When the gas-phase silylation Al(CH3)2Cl + SiH4 → Al(SiH3)(CH3)Cl + CH4 is calculated with ωB97X-D3(BJ), the newly formed Al–Si bond distance in product 1 is 2.43 Å, the Mayer bond order (MBO) of the newly formed Al–Si bond in the first product is 0.93, the charge on Al in the first product from Hirshfeld population analysis is 0.48 e, the new H–C bond length in the second product is 1.10 Å and the Mayer bond index for the H-C bond formed in the second product is 1.00.

We ran r2SCAN+rVV10 on polar orthorhombic (Pca21) ZrO2 with Al on 3.12% of the cation sites, Ga on 3.12% of the cation sites and compensating vacancies on 1.56% of the O sites (stress-free, one quasi-random Zr30AlGaO63 cell, single domain, axis 1 the long one and 3 along the polarization as counted from fluorite) (remark: functionals disagree widely) and found that its clamped-ion piezoelectric stress constant e33 is 0.58 C m⁻² and its e33 − e33^(0), with e33^(0) the clamped-ion term is -2.09 C m⁻².

When gaseous OsS3 (name: osmium trisulfide) is calculated with r2SCAN-D4//ωB97X-D3(BJ) (remark: not checked against measurements), the IE_v is 9.48 eV, the AIE is 9.20 eV, the vertical first electron affinity is 2.48 eV, the AEA is 2.67 eV and the vertical electron detachment energy of the anion is 2.70 eV.

When gaseous TeCl(NEt2) is calculated with PBE0-D3(BJ), the permanent dipole moment is 2.93 D, the highest occupied molecular orbital eigenvalue, ε_HOMO is -6.15 eV, the calculated E_gap (HOMO-LUMO) is 4.28 eV, the zero-point vibrational energy is 368.0 kJ mol⁻¹, the absolute entropy at 298 K (standard state) is 423 J/(mol K) and the strongest infrared absorption peak, harmonic wavenumber is 3132 cm^-1.

We ran HISS on an oxygen divacancy (V_O–V_O) in monoclinic gallium oxide (at O sites with 3 Ga neighbors (average 1.87 Å) and 3 Ga neighbors (average 1.87 Å), spin moment 1 μB in the +1 charge state and 0 μB in the 0 charge state, with the +1 charge state in a metastable structure) (remark: one charge is never the lowest (negative U); such values missed their lab check) and found that its reorganisation energy λ for q = +1, starting at the q = 0 equilibrium geometry is 1.41 eV, its Huang–Rhys factor in charge state +1, starting from the geometry of charge state 0 is 46, its effective vibrational quantum ħΩ at charge +1 along the generalized coordinate Q between charge states +1 and 0 is 26 meV, its reorganisation energy λ for q = 0, starting at the q = +1 equilibrium geometry is 1.57 eV, its Huang–Rhys factor in charge state 0, starting from the geometry of charge state +1 is 43 and its effective vibrational quantum ħΩ at charge 0 along the generalized coordinate Q between charge states +1 and 0 is 33 meV.

We ran scalar-relativistic ωB97M-V on a free pair of neutral platinum and mercury atoms (lowest electronic state found, unrestricted calculation) (remark: unlike r2SCAN's) and found that its excess of α over β electrons at an interatomic distance of 0.45 Å is 2.

When a (112)-oriented surface of CuAl₂ (copper dialuminide) (I4/mcm) (outer planes as cut: Al/Al/Al2Cu2/Al at depths of 0.0/0.8/1.4/2.1 Å, axes: 6.0 × 6.0 × 4.9 Å) is calculated with RPBE//rev-vdW-DF2 (remark: not checked against measurements), the surface formation energy (at mid-range chemical potentials) is 0.94 J/m^2.

We ran PBEsol ΔSCF on r2SCAN+rVV10 geometries on an O atom (bonded to S, and to Mo of the surface; one of 2 alike) of intact adsorbed MeSO3H on clean (110) surface of molybdenum (θ = 0.89 nm⁻²) (remark: not checked against measurements; at best metastable, as a reacted form is lower) and found that its core-level O 1s binding-energy shift (relative to O bonded to S in gaseous MeSO3H, after adding the adsorbate-free surface's work function) is -0.63 eV.

When the band of the bend of OH bonded to two Hf (the lower in wavenumber of 2 such; 4 modes per cell) on aminated monoclinic HfO2(001), with 3.8 bridging NH2 and 3.8 bridging OH per nm² (1.1 nm² cell) is calculated with rev-vdW-DF2 (remark: not checked against measurements), the out-of-plane IR intensity per cell is 56 km/mol.

We ran ωB97M-V/SMD//B3LYP-D4 on the aqueous cleavage of the As-O bond of As(OH)2-OAs(OH)2 (a cluster model of the native oxide of a III-V compound of As) by HCl (direct mechanism with no adduct intermediate, 3 additional explicit waters, preformed etchant complex at 1 mol/L) (remark: this method missed its lab check; the change with temperature is unreliable) and found that its free energy of activation ΔG_act (80 °C, max. rise from reactants or any prior minimum) is 60.9 kJ mol⁻¹ and its log₁₀(k_TST/s⁻¹) per bond (80 °C, [preassociated etchant] = 1 M) is 3.9.

When the reaction Si3H8 → SiH(SiH3)2* + H* (opening one of the surface's Si-Si bonds) on H-terminated Si(100)-(2×1), one H per surface dimer atom (supercell area of 1.18 nm²) is calculated with HSE06-D3(BJ)//r2SCAN+rVV10 (remark: not checked against measurements), the reaction energy from the separated reactants to the adsorbed products is -0.68 eV.

When the reaction SiHCl3(g) → SiHCl2* + Cl* (dissociative adsorption; SiHCl2 goes to the C atom and Cl to the Si atom) at two bonded surface atoms (bare Si and bare C) on otherwise H-covered 4H-SiC(11-20) (surface supercell of 1.07 nm²) is calculated with rev-vdW-DF2//r2SCAN+rVV10 (remark: not checked against measurements), the reactant adsorption energy (negative if bound) is -0.48 eV and the reaction energy from separated reactants to product is -2.26 eV.

We ran HSE06-D3(BJ)//r2SCAN+rVV10 on the reaction O-H* + MoO2Cl2 → O-MoO2Cl* + HCl at a full inhibitor layer of (dimethylamino)trimethylsilane (bound by SiMe3(NMe2) + H* → SiC3H9* + C2H7N; 2.5 per nm²) on α-cristobalite SiO2(101) with 4.9 single silanols per nm² (1.63 nm² cell) (remark: not checked against measurements) and found that its ETS − E(separated reactants) is 0.50 eV, its activation barrier relative to the adsorbed state is 1.04 eV, its reaction energy from the separated reactants to the adsorbed products is -0.04 eV and its overall energy change of reaction from isolated reactants to isolated products is -0.09 eV.

We ran HSE06 (partly with r2SCAN force constants) + T-matrix and Boltzmann transport on a Ti dopant on an In site (Ti_In) in InAs (indium arsenide) (1×10²⁰ cm⁻³ of defects in the +1 charge state, neglecting phonon-carrier scattering) (remark: the same calculation in r2SCAN missed its lab check on dopants that give free carriers) and found that its mean phonon-defect scattering rate at 0.5 THz (mass perturbation only) is 0.018 ns⁻¹, its mean phonon-defect scattering rate at 1 THz (mass perturbation only) is 0.40 ns⁻¹, its mean phonon-defect scattering rate at 1.5 THz (mass perturbation only) is 4.3 ns⁻¹ and its mean phonon-defect scattering rate at 2 THz (mass perturbation only) is 27 ns⁻¹.

We ran r2SCAN meta-GGA on a Pt dopant on an Al site (Pt_Al) in AlN (aluminum nitride) (charge-neutral, N↑ − N↓ = 3) and found that its Pt off-site displacement Δr is 0.04 Å.

We ran B2GP-PLYP-D3(BJ)//ωB97X-D3(BJ) on the SFBr + F⁻ channel of DEA to gaseous SF₂Br (remark: not checked against measurements) and found that its thermodynamic threshold energy at 0 K is -1.31 eV.